Calculated properties

1. a-SiO$_{2}$ with a surface OH coverage of 4.1 per nm², C6H6 adsorbed, 1.45 nm² supercell, gas pressure 10 Pa: transition-state theory on ωB97M-V//r2SCAN+rVV10 (remark: not checked against measurements; one patch of a glass that a learned potential made; the slab has a lower form) log10(θ) at adsorption-desorption equilibrium for the intact molecule, 250 °C, reactions ignored -5.0